Computed values

Calculations on TaPt (Pmma) with GAM yield a density of states within about 0.4 eV of the Fermi level of 0.599 states/eV per atom.
With r2SCAN meta-GGA, we obtain for a tantalum-on-titanium substitution (Ta_Ti) (next to 6 Ge, 4 Si, 2 Ti and 2 W) in monoclinic Ti3WGe4Si4 (P2) (1 of 6 replaced) a density of states within about 0.4 eV of the Fermi level of 0.374 states/eV per atom.
Calculations on K substituting for Sr in SrLaPd2As2 (P-3m1) (1 in 4) with BLYP (remark: doubtful) yield a density of states within about 0.4 eV of the Fermi level of 0.376 states/eV per atom.
Calculations on a neutral nickel-on-copper antisite (Ni_Cu) in cubic Ni3CuO (Pm-3m) (40-atom supercell) with AM05 yield a density of states within about 0.4 eV of the Fermi level of 1.201 states/eV per atom, a spin polarisation near the Fermi level of -13.76 % and a largest spin moment on one atom of 0.614 μB.
Calculations on a lead-on-rhodium substitution (Pb_Rh) in cubic Nb3Rh (Pm-3n) (1 of 8 replaced) with DFT (PBEsol) yield a density of states within about 0.4 eV of the Fermi level of 0.958 states/eV per atom.
With DFT-LDA, we obtain for a neutral silicon-on-iron antisite (Si_Fe) (site 1 of 4) in cubic Fe15Si (Pm-3m) (32-atom supercell) a density of states within about 0.4 eV of the Fermi level of 1.075 states/eV per atom, a spin polarisation near the Fermi level of 9.44 %, a net spin moment of the cell of 58.66 μB and a largest spin moment on one atom of 2.294 μB.
Calculations on CoPt3Ni2Si6 (P4mm) with SCAN+rVV10 yield a density of states within about 0.4 eV of the Fermi level of 0.215 states/eV per atom.
Calculations on a nickel-on-copper substitution (Ni_Cu) (site 1 of 2) in tetragonal Cu3AsS4 (I-42m) (1 of 15 replaced) with r²SCAN+rVV10 yield a density of states within about 0.4 eV of the Fermi level of 0.274 states/eV per atom.
Calculations on rhombohedral FePtNi5 (R3m) with rev-vdW-DF2 yield a density of states within about 0.4 eV of the Fermi level of 1.345 states/eV per atom, a spin polarisation near the Fermi level of -54.56 % and a largest spin moment on one atom of 2.530 μB.
With r2SCAN meta-GGA, we obtain for an aluminum-on-zinc substitution (Al_Zn) (9-fold site) in hexagonal Pt2Zn3Sn2 (P63/mmc) (1 of 18 replaced) a density of states within about 0.4 eV of the Fermi level of 0.247 states/eV per atom.
With LAK, we obtain for a tantalum-on-titanium substitution (Ta_Ti) in C40 titanium disilicide (P6222) (Ta doping level: 16.7%) a density of states within about 0.4 eV of the Fermi level of 0.322 states/eV per atom.
Calculations on a neutral vacancy on the zinc sublattice (V_Zn) in rhombohedral Mg4Zn3 (R-3) (28-atom supercell) with HISS yield a density of states within about 0.4 eV of the Fermi level of 0.262 states/eV per atom.
With HSE06 hybrid DFT, we obtain for a neutral barium-on-sodium antisite (Ba_Na) (8-fold site) in cubic Na16Ba6N (Im-3m) (46-atom supercell) a density of states within about 0.4 eV of the Fermi level of 0.679 states/eV per atom.
Calculations on rhombohedral TaNbCN (R-3m) with r2SCAN meta-GGA yield a density of states within about 0.4 eV of the Fermi level of 0.295 states/eV per atom.
Calculations on a neutral vacancy on the palladium sublattice (V_Pd) in orthorhombic Sc4PdGa3 (Pmm2) (32-atom supercell) with DFT (PBEsol) yield a density of states within about 0.4 eV of the Fermi level of 0.859 states/eV per atom.
With optB88-vdW, we obtain for a neutral indium-on-tellurium antisite (In_Te) (site 1 of 3) in monoclinic In8Te3Se2S3 (Cm) (48-atom supercell) a density of states within about 0.4 eV of the Fermi level of 0.351 states/eV per atom.
With MGGAC, we obtain for Zr2TaSnSe8 (Pm) a density of states within about 0.4 eV of the Fermi level of 0.231 states/eV per atom.
Calculations on trigonal Hf3Ta2NbC6 (P3m1) with DFT (PBEsol) yield a density of states within about 0.4 eV of the Fermi level of 0.257 states/eV per atom.
Calculations on a palladium-on-iridium substitution (Pd_Ir) (next to 12 Ir) in cubic CrIr7 (Fm-3m) (1 of 28 replaced) with HSE06 hybrid DFT yield a density of states within about 0.4 eV of the Fermi level of 0.605 states/eV per atom, a spin polarisation near the Fermi level of 17.79 % and a largest spin moment on one atom of 3.099 μB.
Calculations on a neutral Ta vacancy in TaNb6 (I4/mmm) (35-atom cell) with r2SCAN meta-GGA yield a density of states within about 0.4 eV of the Fermi level of 1.303 states/eV per atom.
With r²SCAN+SOC, we obtain for an indium-on-tin substitution (In_Sn) in tetragonal La9ScSn2 (P4/mmm) (1 of 4 replaced) a density of states within about 0.4 eV of the Fermi level of 1.270 states/eV per atom.
Calculations on a lanthanum-on-strontium substitution (La_Sr) in monoclinic SrPtPd2As (C2/m) (1 of 6 replaced) with r2SCAN meta-GGA yield a density of states within about 0.4 eV of the Fermi level of 0.439 states/eV per atom.
With HISS, we obtain for a neutral vacancy on the sulfur sublattice (V_S) in a sheet of Ta2CS2 (tantalum carbosulfide) (35-atom supercell) a density of states within about 0.4 eV of the Fermi level of 0.192 states/eV per atom.
With DFT (PBEsol), we obtain for a platinum-on-zirconium substitution (Pt_Zr) (6-fold site) in hexagonal zirconium monoxide (1 of 27 replaced) a density of states within about 0.4 eV of the Fermi level of 0.227 states/eV per atom.
Calculations on a neutral platinum-on-rhodium antisite (Pt_Rh) in orthorhombic Y2RhPt5 (Pbam) (32-atom supercell) with r²SCAN+SOC yield a density of states within about 0.4 eV of the Fermi level of 0.723 states/eV per atom.
Calculations on a phosphorus-on-antimony substitution (P_Sb) in orthorhombic Au3Sb2 (Ibam) (P doping level: 25%) with N12 yield a density of states within about 0.4 eV of the Fermi level of 0.422 states/eV per atom.
Calculations on a nickel-on-tin substitution (Ni_Sn) in L12 Pt3Sn (1 of 8 replaced) with DFT-LDA yield a density of states within about 0.4 eV of the Fermi level of 0.738 states/eV per atom and a largest spin moment on one atom of 0.001 μB.
With r2SCAN meta-GGA, we obtain for a zinc-on-tin substitution (Zn_Sn) (5-fold site) in orthorhombic Ca2Pt4AuSn3 (C222) (1 of 9 replaced) a density of states within about 0.4 eV of the Fermi level of 0.407 states/eV per atom.
With optPBE-vdW, we obtain for a lithium-on-chromium substitution (Li_Cr) in cubic TaCr2 (Fd-3m) (Li doping level: 6.25%) a density of states within about 0.4 eV of the Fermi level of 0.890 states/eV per atom.
Calculations on a lanthanum-on-strontium substitution (La_Sr) in orthorhombic SrAuAg (Pnma) (1 of 8 replaced) with HISS yield a density of states within about 0.4 eV of the Fermi level of 0.342 states/eV per atom.
With DFT (PBEsol), we obtain for cubic SrYIr4 (F-43m) a density of states within about 0.4 eV of the Fermi level of 0.783 states/eV per atom.
With DFT-LDA, we obtain for cubic TaPtSi (F-43m) a density of states within about 0.4 eV of the Fermi level of 1.036 states/eV per atom.